{"compound": "Si4GeC3", "space_group": "P-43m, #215", "method": "DFT-PBEsol", "V/N [Å3/atom]": 13}
{"compound": "Y2InCu3O6", "space_group": "C2/m, #12", "method": "SevenNet-0+D3(BJ) (machine-learned potential)", "V/N [Å3/atom]": 15}
{"compound": "ZrSn3O8", "space_group": "I-42m, #121", "method": "DFT-PBE", "V/N [Å3/atom]": 12}
{"compound": "YZrPt2", "space_group": "Amm2, #38", "method": "MACE-MPA-0 (machine-learned potential)", "V/N [Å3/atom]": 21}